| Formula | Case | Method | Remark | Isotropic hyperfine constant a(²⁵Mg) [MHz] | Axial component b of the ²⁵Mg hyperfine tensor (A∥ = A_iso + 2b) [MHz] |
|---|---|---|---|---|---|
| rock-salt magnesium oxide | Cu on the Mg site (Cu_Mg), charge 0, spin 1/2, about D4h symmetry, nucleus: Mg with 6 O at 2.09 to 2.17 Å, 4.2 Å from the atom with the most spin, mean of 2 alike | PBEsol on HSE06 geometries | the isotropic part lacks core polarization | -1.85 | -0.32 |